Calculated properties

Crystal, Space group, Functional, Re(ε) at 633 nm, Imaginary part of the dielectric function at 633 nm
Pd4AgZn15, P4/mmm, DFT-r2SCAN, -12, 13
Hf-Pt-Ag compound HfPt2Ag, #139, DFT-r2SCAN, 5.6, 25
HfZr4N6 (hafnium zirconium nitride), #63, DFT-r2SCAN, 2.5, 2.9
Y-Zr-Pt compound Y2ZrPt9, #123, DFT-r2SCAN, 23, 31
Sr3Cu2As4, C2/m, DFT-r2SCAN, 8.0, 13